Calculations on a Li_Cd center in defect chalcopyrite CdAl₂Te₄ with r²SCAN+rVV10 with HSE06 band edges (remark: further charges may be stable) yield a (1−/0) acceptor level above the valence band of 0.40 eV and a (1−/0) acceptor level below the conduction band of 2.18 eV.
With HSE, we obtain for the La_Hf-V_O complex in o-hafnium oxide (space group No. 29) a (3−/1−) transition level above the valence band of 5.39 eV and a (3−/1−) transition level below the conduction band of 0.70 eV.